Relaxed structures from a DFT study of Ti on Si's site at the perfect screw dislocation in Si (Fd-3m)

They can include metastable forms and reference structures, such as a clean host or a free molecule. Learned potentials proposed many of the starting structures, and made any amorphous part.

The defect in the dipole's cell (Si575Ti, charge +2), relaxed in r2SCAN:
576
Lattice="20.3435 -18.8596 1.9249 19.8426 18.8596 -1.9245 0 0 15.3992" pbc="T T T"
Si 28.896 9.805 -0.962
Si 13.28 8.978 -0.705
Si 26.665 9.053 -0.744
Si 13.275 6.62 -0.634
Si 15.503 9.774 -0.559
Si 24.414 13.004 -0.584
Si 17.763 5.876 -0.472
Si 24.447 5.916 -0.548
Si 19.982 6.679 -0.462
Si 19.975 9.038 -0.503
Si 22.197 9.839 -0.547
Si 15.502 12.132 -0.523
Si 22.191 12.201 -0.491
Si 17.721 12.933 -0.448
Si 17.79 3.52 -0.33
Si 17.701 15.29 -0.309
Si 19.911 16.103 -0.291
Si 15.729 0.363 -0.035
Si 39.045 0.385 0.011
Si 19.842 18.457 -0.038
Si 5.595 0.443 0.079
Si 32.362 0.287 0.179
Si 24.662 -3.501 0.383
Si 13.5 -2.812 0.358
Si 5.488 2.79 0.359
Si 34.544 3.491 0.415
Si 26.89 -2.712 0.525
Si 11.315 -3.703 0.642
Si 28.931 0.264 0.555
Si 32.336 2.661 0.574
Si 7.718 3.518 0.606
Si 11.307 -6.024 0.717
Si 7.713 5.895 0.698
Si 29.162 -6.624 0.813
Si 30.026 6.637 0.834
Si 30.023 9.005 0.911
Si 9.055 -6.693 1.039
Si 9.926 6.667 1.04
Si 9.928 9.034 0.953
Si 31.355 -5.786 1.137
Si 31.317 -3.37 1.15
Si 27.792 5.896 1.112
Si 27.797 3.54 1.17
Si 12.155 9.8 1.166
Si 25.551 9.839 1.222
Si 12.2 2.68 1.343
Si 14.407 5.847 1.332
Si 25.547 12.207 1.291
Si 6.763 -2.665 1.375
Si 16.63 6.644 1.43
Si 23.329 6.698 1.388
Si 16.625 9.002 1.379
Si 23.322 9.059 1.359
Si 18.846 9.803 1.422
Si 14.38 12.914 1.392
Si 4.546 -3.489 1.497
Si 33.58 -2.798 1.542
Si 25.578 2.76 1.505
Si 14.42 3.487 1.484
Si 21.107 5.901 1.467
Si 18.839 12.161 1.47
Si 21.057 12.965 1.457
Si 10.28 -0.55 1.601
Si 18.916 2.735 1.626
Si 21.129 3.542 1.601
Si 21.03 15.321 1.606
Si 25.52 0.411 1.839
Si 16.778 -0.43 1.946
Si 23.348 -0.391 1.905
Si 2.191 0.415 1.907
Si 12.399 0.355 1.878
Si 18.986 0.383 1.892
Si 33.589 -0.469 1.963
Si 6.673 -0.339 2.026
Si 35.771 0.374 1.966
Si 19.16 -16.121 2.191
Si 21.371 -15.306 2.206
Si 21.286 -3.539 2.199
Si 16.829 -2.786 2.182
Si 23.497 -2.73 2.246
Si 21.353 -12.948 2.337
Si 19.095 -6.696 2.336
Si 21.313 -5.894 2.345
Si 14.617 -3.59 2.287
Si 35.675 2.717 2.289
Si 4.362 3.576 2.285
Si 16.893 -12.213 2.382
Si 23.571 -12.143 2.408
Si 16.883 -9.855 2.428
Si 23.574 -9.784 2.438
Si 19.105 -9.054 2.384
Si 14.63 -5.948 2.42
Si 14.671 -13.012 2.477
Si 25.803 -6.619 2.506
Si 10.151 -2.774 2.509
Si 12.415 -9.103 2.622
Si 25.793 -8.975 2.574
Si 12.415 -6.751 2.628
Si 28.062 -3.485 2.573
Si 31.166 3.487 2.585
Si 28.039 -5.852 2.693
Si 8.812 2.872 2.652
Si 31.158 5.849 2.704
Si 8.707 0.565 2.929
Si 28.898 9.813 2.888
Si 7.935 -5.871 3.029
Si 28.782 0.539 2.974
Si 11.057 5.856 3.031
Si 32.496 -6.697 3.063
Si 28.917 2.854 3.079
Si 26.681 6.666 3.101
Si 13.274 9.008 3.138
Si 26.674 9.036 3.109
Si 7.944 -3.501 3.152
Si 30.277 -2.75 3.187
Si 11.058 3.488 3.177
Si 13.28 6.643 3.213
Si 24.448 5.918 3.304
Si 19.971 9.033 3.344
Si 15.503 9.779 3.291
Si 22.194 9.833 3.299
Si 15.499 12.135 3.326
Si 24.41 12.994 3.254
Si 24.465 3.562 3.43
Si 17.755 5.869 3.375
Si 19.976 6.673 3.383
Si 22.187 12.193 3.356
Si 17.718 12.936 3.404
Si 34.714 -3.593 3.455
Si 3.395 -2.72 3.479
Si 15.56 2.702 3.465
Si 22.249 2.763 3.542
Si 17.777 3.511 3.515
Si 17.697 15.293 3.545
Si 36.927 -2.786 3.558
Si 19.907 16.104 3.565
Si 3.238 -0.379 3.824
Si 20.097 -0.404 3.843
Si 26.73 -0.359 3.752
Si 36.912 -0.434 3.834
Si 15.6 0.357 3.823
Si 22.285 0.412 3.813
Si 13.375 -0.458 3.924
Si 5.403 0.436 3.897
Si 32.519 0.363 3.935
Si 39.105 0.385 3.86
Si 19.845 18.455 3.854
Si 22.496 -16.093 4.107
Si 17.951 -3.568 4.12
Si 20.162 -2.757 4.096
Si 18.046 -15.338 4.152
Si 24.639 -3.492 4.233
Si 13.486 -2.804 4.206
Si 30.409 -0.569 4.199
Si 5.472 2.795 4.212
Si 18.019 -12.981 4.287
Si 24.691 -12.929 4.335
Si 20.237 -12.177 4.272
Si 20.228 -9.818 4.311
Si 15.757 -6.725 4.333
Si 22.443 -6.656 4.294
Si 17.975 -5.925 4.256
Si 34.533 3.492 4.27
Si 13.546 -12.24 4.445
Si 15.762 -9.083 4.369
Si 22.449 -9.016 4.35
Si 24.664 -5.853 4.39
Si 26.859 -2.683 4.356
Si 32.314 2.688 4.418
Si 26.912 -12.145 4.504
Si 13.542 -9.887 4.505
Si 26.915 -9.79 4.513
Si 11.255 -3.53 4.455
Si 7.657 3.686 4.493
Si 11.266 -5.907 4.551
Si 7.67 6.005 4.565
Si 29.154 -6.683 4.679
Si 30.023 6.653 4.688
Si 29.144 -9.04 4.757
Si 9.931 9.025 4.811
Si 30.023 9.015 4.761
Si 9.051 -6.679 4.893
Si 9.921 6.668 4.889
Si 31.405 -6.018 5.001
Si 27.801 5.894 5.01
Si 31.419 -3.7 5.059
Si 27.801 3.531 5.097
Si 12.163 9.765 5.051
Si 25.541 9.849 5.059
Si 25.536 12.209 5.137
Si 6.771 -2.697 5.196
Si 12.21 2.652 5.221
Si 14.403 5.843 5.182
Si 23.321 6.701 5.235
Si 16.624 9 5.23
Si 23.318 9.06 5.207
Si 4.551 -3.506 5.336
Si 14.428 3.476 5.34
Si 21.101 5.905 5.314
Si 16.629 6.639 5.281
Si 18.848 9.802 5.272
Si 18.841 12.162 5.32
Si 14.385 12.906 5.251
Si 21.062 12.967 5.307
Si 33.601 -2.816 5.389
Si 25.576 2.784 5.364
Si 21.12 3.548 5.446
Si 8.684 0.534 5.452
Si 18.907 2.737 5.471
Si 21.038 15.326 5.455
Si 6.566 -0.373 5.733
Si 16.775 -0.432 5.749
Si 18.964 0.383 5.72
Si 25.639 0.439 5.664
Si 33.671 -0.463 5.759
Si 23.43 -0.376 5.75
Si 2.203 0.412 5.816
Si 35.834 0.358 5.801
Si 12.296 0.325 5.873
Si 19.175 -16.123 6.041
Si 16.823 -2.784 6.022
Si 21.383 -15.313 6.055
Si 14.613 -3.592 6.132
Si 21.287 -3.53 6.054
Si 23.5 -2.719 6.102
Si 35.683 2.7 6.128
Si 4.36 3.574 6.144
Si 21.36 -12.956 6.187
Si 16.892 -12.21 6.234
Si 19.104 -9.05 6.236
Si 19.095 -6.692 6.191
Si 21.314 -5.888 6.198
Si 14.671 -13.011 6.335
Si 23.578 -12.154 6.26
Si 16.883 -9.852 6.281
Si 23.57 -9.796 6.288
Si 14.632 -5.949 6.262
Si 12.411 -9.089 6.447
Si 25.795 -9.015 6.419
Si 12.408 -6.732 6.431
Si 25.789 -6.654 6.35
Si 28.009 -3.512 6.391
Si 8.819 2.757 6.362
Si 31.13 3.482 6.443
Si 28.014 -5.875 6.536
Si 10.162 -2.885 6.501
Si 31.142 5.85 6.554
Si 30.368 -0.598 6.681
Si 28.895 9.813 6.74
Si 10.262 -0.578 6.777
Si 7.92 -5.87 6.885
Si 30.258 -2.907 6.904
Si 11.04 5.849 6.88
Si 26.653 6.729 6.938
Si 32.513 -6.748 6.979
Si 7.915 -3.503 7.029
Si 28.906 2.77 7.023
Si 11.027 3.48 7.002
Si 13.279 8.977 7.007
Si 26.658 9.075 6.952
Si 13.275 6.618 7.071
Si 15.502 9.772 7.144
Si 24.417 12.998 7.111
Si 17.764 5.876 7.228
Si 24.439 5.929 7.152
Si 19.984 6.678 7.237
Si 19.976 9.037 7.196
Si 22.199 9.837 7.151
Si 15.5 12.13 7.183
Si 22.192 12.198 7.208
Si 34.715 -3.6 7.31
Si 3.413 -2.723 7.323
Si 15.58 2.71 7.324
Si 24.449 3.575 7.282
Si 17.719 12.933 7.256
Si 36.922 -2.789 7.417
Si 22.237 2.769 7.388
Si 17.793 3.52 7.372
Si 17.695 15.29 7.399
Si 19.906 16.103 7.414
Si 32.386 0.307 7.62
Si 22.269 0.414 7.628
Si 3.369 -0.379 7.693
Si 13.568 -0.449 7.744
Si 20.069 -0.401 7.677
Si 26.633 -0.383 7.679
Si 36.873 -0.441 7.714
Si 15.733 0.366 7.667
Si 39.06 0.381 7.727
Si 19.832 18.454 7.684
Si 5.593 0.44 7.784
Si 20.153 -2.754 7.944
Si 28.741 0.552 7.891
Si 22.493 -16.092 7.971
Si 18.048 -15.34 7.997
Si 17.942 -3.562 7.968
Si 18.02 -12.984 8.133
Si 20.237 -12.18 8.119
Si 22.44 -6.662 8.144
Si 17.968 -5.921 8.107
Si 24.638 -3.506 8.079
Si 13.502 -2.81 8.058
Si 5.487 2.787 8.062
Si 34.525 3.466 8.102
Si 24.692 -12.929 8.197
Si 20.228 -9.822 8.159
Si 15.756 -9.082 8.22
Si 22.447 -9.02 8.199
Si 15.748 -6.723 8.185
Si 24.66 -5.864 8.235
Si 26.855 -2.704 8.217
Si 32.307 2.64 8.224
Si 13.531 -12.229 8.294
Si 11.317 -3.701 8.341
Si 7.717 3.514 8.309
Si 26.906 -12.129 8.403
Si 13.528 -9.865 8.352
Si 26.91 -9.779 8.391
Si 11.308 -6.02 8.417
Si 7.711 5.89 8.402
Si 29.145 -6.678 8.526
Si 30.022 6.665 8.542
Si 29.144 -9.037 8.611
Si 30.026 9.025 8.617
Si 9.056 -6.688 8.739
Si 9.925 6.66 8.747
Si 9.926 9.024 8.665
Si 27.767 6.003 8.845
Si 31.372 -5.942 8.857
Si 31.369 -3.591 8.913
Si 27.755 3.685 8.905
Si 12.156 9.782 8.894
Si 25.549 9.846 8.927
Si 12.201 2.681 9.044
Si 14.408 5.849 9.038
Si 25.547 12.211 8.993
Si 6.764 -2.667 9.074
Si 16.631 6.643 9.131
Si 23.327 6.703 9.093
Si 16.626 9.002 9.082
Si 23.321 9.063 9.062
Si 18.848 9.802 9.123
Si 14.375 12.915 9.098
Si 4.547 -3.495 9.195
Si 33.58 -2.823 9.235
Si 25.57 2.795 9.204
Si 14.422 3.489 9.187
Si 21.107 5.903 9.17
Si 18.84 12.16 9.172
Si 21.058 12.963 9.157
Si 10.283 -0.549 9.3
Si 18.919 2.737 9.33
Si 21.133 3.544 9.308
Si 21.03 15.319 9.307
Si 25.487 0.439 9.521
Si 33.467 -0.483 9.558
Si 23.328 -0.379 9.601
Si 35.687 0.345 9.64
Si 2.184 0.413 9.62
Si 12.401 0.356 9.579
Si 18.989 0.385 9.605
Si 16.781 -0.427 9.652
Si 6.676 -0.341 9.728
Si 19.161 -16.125 9.895
Si 21.371 -15.308 9.909
Si 21.282 -3.536 9.9
Si 16.832 -2.783 9.884
Si 23.49 -2.72 9.944
Si 21.352 -12.951 10.039
Si 19.093 -6.698 10.038
Si 21.311 -5.892 10.047
Si 14.619 -3.587 9.988
Si 35.653 2.692 9.978
Si 4.361 3.576 9.988
Si 16.886 -12.222 10.079
Si 23.568 -12.148 10.11
Si 16.88 -9.861 10.128
Si 23.567 -9.79 10.14
Si 19.101 -9.057 10.085
Si 14.633 -5.944 10.121
Si 14.663 -13.028 10.17
Si 25.788 -6.632 10.203
Si 28.019 -3.512 10.25
Si 10.153 -2.773 10.209
Si 12.418 -9.092 10.323
Si 25.785 -8.985 10.275
Si 12.418 -6.742 10.329
Si 31.159 3.473 10.256
Si 28.02 -5.871 10.39
Si 28.785 0.561 10.354
Si 8.812 2.87 10.353
Si 31.162 5.839 10.391
Si 8.709 0.564 10.63
Si 28.899 9.823 10.595
Si 7.936 -5.87 10.73
Si 28.913 2.85 10.731
Si 11.058 5.855 10.736
Si 32.496 -6.721 10.82
Si 30.249 -2.858 10.816
Si 26.671 6.708 10.834
Si 26.668 9.067 10.83
Si 7.946 -3.5 10.852
Si 11.059 3.487 10.88
Si 13.281 6.642 10.924
Si 13.275 9.006 10.86
Si 24.448 5.927 11.013
Si 19.972 9.032 11.045
Si 15.504 9.781 10.993
Si 22.194 9.833 11.002
Si 15.497 12.138 11.03
Si 24.411 12.993 10.958
Si 24.474 3.571 11.142
Si 17.757 5.869 11.077
Si 19.977 6.673 11.086
Si 22.189 12.193 11.057
Si 17.717 12.939 11.104
Si 34.699 -3.59 11.167
Si 3.396 -2.724 11.178
Si 15.563 2.701 11.167
Si 17.78 3.511 11.218
Si 17.692 15.297 11.246
Si 36.91 -2.785 11.265
Si 22.26 2.766 11.252
Si 19.903 16.106 11.264
Si 26.786 -0.327 11.365
Si 3.242 -0.381 11.527
Si 36.822 -0.434 11.541
Si 15.602 0.357 11.527
Si 22.312 0.416 11.533
Si 19.829 18.458 11.543
Si 30.258 -0.669 11.619
Si 13.377 -0.457 11.626
Si 20.116 -0.399 11.556
Si 32.401 0.291 11.597
Si 5.405 0.437 11.598
Si 39.045 0.38 11.566
Si 22.495 -16.094 11.811
Si 18.028 -15.351 11.849
Si 17.957 -3.566 11.822
Si 20.169 -2.753 11.801
Si 24.654 -3.472 11.921
Si 13.488 -2.802 11.907
Si 5.474 2.797 11.912
Si 18.011 -12.991 11.984
Si 24.691 -12.927 12.037
Si 20.231 -12.18 11.972
Si 20.228 -9.819 12.011
Si 15.759 -6.725 12.033
Si 22.449 -6.649 11.995
Si 17.977 -5.923 11.958
Si 26.871 -2.641 12.039
Si 34.516 3.464 11.964
Si 13.545 -12.245 12.136
Si 15.761 -9.085 12.068
Si 22.45 -9.011 12.051
Si 24.671 -5.835 12.088
Si 32.29 2.636 12.089
Si 26.912 -12.14 12.207
Si 13.543 -9.89 12.203
Si 26.915 -9.784 12.215
Si 11.256 -3.527 12.156
Si 7.658 3.69 12.194
Si 11.267 -5.902 12.253
Si 7.672 6.01 12.265
Si 29.148 -6.668 12.384
Si 30.032 6.643 12.379
Si 29.141 -9.027 12.462
Si 9.931 9.038 12.512
Si 30.027 9.009 12.46
Si 9.052 -6.672 12.598
Si 9.922 6.678 12.59
Si 31.378 -5.952 12.727
Si 27.818 5.872 12.707
Si 31.342 -3.615 12.811
Si 27.848 3.493 12.785
Si 12.154 9.801 12.758
Si 25.538 9.859 12.777
Si 25.534 12.216 12.847
Si 6.772 -2.697 12.895
Si 12.211 2.65 12.921
Si 14.406 5.837 12.884
Si 23.321 6.701 12.942
Si 16.626 9 12.929
Si 23.317 9.061 12.912
Si 4.552 -3.507 13.036
Si 14.429 3.472 13.04
Si 21.101 5.904 13.018
Si 16.629 6.64 12.981
Si 18.849 9.803 12.971
Si 18.843 12.163 13.017
Si 14.38 12.917 12.951
Si 21.064 12.969 13.005
Si 33.56 -2.823 13.097
Si 25.612 2.78 13.066
Si 8.687 0.534 13.151
Si 18.911 2.736 13.173
Si 21.124 3.547 13.151
Si 21.04 15.328 13.151
Si 6.57 -0.372 13.431
Si 18.971 0.383 13.425
Si 25.757 0.438 13.355
Si 33.505 -0.479 13.509
Si 16.78 -0.433 13.451
Si 23.511 -0.367 13.457
Si 2.193 0.415 13.508
Si 35.71 0.356 13.519
Si 12.294 0.324 13.573
Si 19.162 -16.126 13.74
Si 16.825 -2.785 13.723
Si 21.375 -15.313 13.755
Si 14.614 -3.593 13.832
Si 21.304 -3.524 13.755
Si 23.524 -2.713 13.803
Si 35.663 2.701 13.833
Si 4.361 3.581 13.841
Si 21.361 -12.952 13.886
Si 16.882 -12.222 13.93
Si 19.102 -9.053 13.936
Si 19.099 -6.692 13.891
Si 21.32 -5.883 13.899
Si 14.659 -13.031 14.025
Si 23.581 -12.142 13.959
Si 16.88 -9.86 13.979
Si 23.583 -9.779 13.987
Si 25.822 -6.604 14.047
Si 14.632 -5.949 13.961
Ti 30.442 0.272 14.028
Si 12.413 -9.092 14.145
Si 25.811 -8.978 14.117
Si 12.409 -6.733 14.131
Si 28.091 -3.384 14.066
Si 8.82 2.758 14.06
Si 31.167 3.45 14.148
Si 28.048 -5.779 14.23
Si 10.161 -2.884 14.201
Si 31.151 5.835 14.242
Si 30.258 -2.381 14.518
Si 10.262 -0.577 14.479
Si 7.919 -5.867 14.588
Si 11.041 5.85 14.576
Si 26.669 6.697 14.636
Si 32.493 -6.699 14.692
Si 7.915 -3.5 14.731
Si 28.989 2.589 14.659
Si 11.027 3.482 14.7
Si 34.705 -3.59 15.012
Si 3.414 -2.721 15.02
Si 15.579 2.707 15.023
Si 24.465 3.558 14.98
Si 36.914 -2.785 15.116
Si 22.248 2.763 15.088
Si 22.304 0.408 15.322
Si 13.565 -0.452 15.442
Si 3.371 -0.376 15.382
Si 20.092 -0.402 15.374
Si 26.737 -0.386 15.426
Si 36.85 -0.434 15.394
Si 20.16 -2.754 15.643
Si 22.493 -16.089 15.667
Si 18.035 -15.346 15.695
Si 17.947 -3.562 15.667
Si 18.014 -12.988 15.832
Si 20.233 -12.181 15.817
Si 22.449 -6.658 15.842
Si 17.968 -5.921 15.806
Si 24.697 -12.92 15.894
Si 20.229 -9.822 15.857
Si 15.755 -9.085 15.918
Si 22.451 -9.016 15.897
Si 15.748 -6.725 15.883
Si 24.671 -5.857 15.936
Si 13.538 -12.239 15.99
Si 13.527 -9.872 16.049
Si 26.911 -12.112 16.1
Si 26.921 -9.756 16.087
Si 29.153 -8.997 16.304
